crystal & space group & method & formation energy [eV/atom] \\
\hline
WTi$_2$B$_2$ & P4/mbm & r²SCAN & -0.69 \\